## copper cluster containing 5 atoms, supported on rhodium(111), unreacted with the surface
RPBE results
remark: the same calculation in r2SCAN+rVV10 missed its lab check
energy of the heaped or upright form less the flat-lying form: 0.74 eV

## 3-atom aluminum nucleus on the surface of monolayer WSe₂, unreacted with the surface
r2SCAN+rVV10 results
remark: this method missed its lab check
energy of the heaped or upright form less the flat-lying form: 0.16 eV

## Ni cluster with 6 atoms on a free-standing MoS₂ single layer containing V_S at one in 16 top S sites, unreacted with the surface
HSE06+D3(BJ)//r2SCAN+rVV10 results
remark: the same calculation in r2SCAN+rVV10 missed its lab check; the program warned about an electronic state; the flat form isn't level
energy of the heaped or upright form less the flat-lying form: -0.72 eV

## Mn_2/α-cristobalite SiO₂(101) with 4.9 single Si–OH groups per nm², unreacted with the surface
r2SCAN+rVV10 results
remark: this method missed its lab check; the heaped form may be barely stable, or a saddle; its magnetic state differs between methods
energy of the heaped or upright form less the flat-lying form: 0.36 eV

## gold cluster containing 4 atoms, supported on molybdenum(110), unreacted with the surface
r2SCAN+rVV10 results
remark: this method missed its lab check; a larger cell may hold a lower, longer shape
energy of the heaped or upright form less the flat-lying form: 0.95 eV

## Pt_2 on clean AlN(101̄0), unreacted with the surface
rev-vdW-DF2 results
remark: the same calculation in r2SCAN+rVV10 missed its lab check
energy of the heaped or upright form less the flat-lying form: 1.74 eV

## Ag_5 on α-Al₂O₃(0001) with 15.3 μ-OH per nm² (hydroxylated surface), unreacted with the surface
r2SCAN+rVV10 results
remark: this method missed its lab check; the flat form isn't level
energy of the heaped or upright form less the flat-lying form: -0.32 eV

## Sn_4/NH-TiN(111) (full NH layer on the next N sites), unreacted with the surface
RPBE results
remark: the same calculation in r2SCAN+rVV10 missed its lab check; a lower flat form between the capping groups may have been missed; an idealized termination
energy of the heaped or upright form less the flat-lying form: 0.28 eV

## supported Mo_5 cluster on a graphene sheet, unreacted with the surface
rev-vdW-DF2 results
remark: the same calculation in r2SCAN+rVV10 missed its lab check; the program warned about an electronic state
energy of the heaped or upright form less the flat-lying form: -1.76 eV

## Fe_6 on clean monoclinic HfO₂(1̄11), unreacted with the surface
DFT-PBEsol results
remark: the same calculation in r2SCAN+rVV10 missed its lab check; the flat form isn't level
energy of the heaped or upright form less the flat-lying form: -0.85 eV

## Pt_5/ZnO(101̄0) (wurtzite, bare surface), unreacted with the surface
rev-vdW-DF2 results
remark: the same calculation in r2SCAN+rVV10 missed its lab check; the flat form isn't level
energy of the heaped or upright form less the flat-lying form: -0.08 eV

## a 3-atom Cu cluster on Si(100)-(2×1), with one H on each dimer atom, unreacted with the surface
DFT-PBEsol results
remark: the same calculation in r2SCAN+rVV10 missed its lab check; rests on an intact structure that is metastable against reacting with the surface; the flat form isn't level
energy of the heaped or upright form less the flat-lying form: 0.58 eV

## 2-atom Pd cluster on single-layer hexagonal BN, unreacted with the surface
rev-vdW-DF2 results
remark: the same calculation in r2SCAN+rVV10 missed its lab check; the program warned about an electronic state
energy of the heaped or upright form less the flat-lying form: 0.68 eV

## 6-atom manganese nucleus on the surface of monolayer WS₂, unreacted with the surface
HSE06+D3(BJ)//r2SCAN+rVV10 results
remark: the same calculation in r2SCAN+rVV10 missed its lab check; the program warned about an electronic state; the flat form isn't level
energy of the heaped or upright form less the flat-lying form: 0.07 eV

## gold cluster containing 4 atoms, supported on ruthenium(0001), unreacted with the surface
DFT-PBEsol results
remark: the same calculation in r2SCAN+rVV10 missed its lab check; a larger cell may hold a lower, longer shape
energy of the heaped or upright form less the flat-lying form: 0.67 eV

## a 6-atom Ag cluster on monolayer 1T-HfS2, unreacted with the surface
DFT-PBEsol results
remark: the same calculation in r2SCAN+rVV10 missed its lab check
energy of the heaped or upright form less the flat-lying form: -0.60 eV